IrB [Cmcm, orthorhombic]
functional: rev-vdW-DF2
energy of a P63/mmc polymorph relative to this structure: 0.020 eV atom⁻¹
energy of a P-6m2 polymorph relative to this structure: 0.012 eV atom⁻¹